At the HSE06 on r2SCAN geometries level, a Ga atom (bonded to 4 O at 1.81 to 1.85 Å) in amorphous Ga2O3 (defect-free, quenched sample 2) (remark: such values missed their lab check; a learned potential made the glass) shows a quadrupole coupling C_Q of ⁷¹Ga of 18.4 MHz.
According to r2SCAN, a Ga atom (bonded to 4 O; 3.10 Å from the defect) at an O vacancy (charge +2; the missing O was bonded to 1 Ga and 3 Zn; nearest metals Zn at 2.1 Å, Zn at 2.1 Å, Ga at 2.1 Å, Zn at 2.3 Å and Ga at 3.1 Å) in InGaZnO<sub>4</sub> in the amorphous state (remark: such values missed their lab check; a learned potential made the glass) has a quadrupole coupling C_Q of ⁷¹Ga of 13.8 MHz and a field-gradient asymmetry η of 0.77.
According to HSE06 on r2SCAN geometries, a Ga atom (bonded to 5 O; 3.91 Å from the defect) at an O vacancy holding one H (charge +1; as H on metal; the missing O was bonded to 3 In; nearest metals In at 2.0 Å, In at 2.2 Å, In at 2.5 Å, Ga at 3.4 Å and In at 3.4 Å) in amorphous In-Ga oxide (In:Ga = 1:1) (remark: such values missed their lab check; a learned potential made the glass) has a quadrupole coupling C_Q of ⁷¹Ga of 22.0 MHz.
At the r2SCAN with semicore states level, a Ga atom (bonded to 4 O at 1.80 to 1.95 Å) in amorphous In-Ga-Zn oxide (In:Ga:Zn = 3:1:2) (defect-free, quenched sample 7) (remark: such values missed their lab check; a learned potential made the glass) shows a quadrupole coupling C_Q of ⁷¹Ga of 24.7 MHz.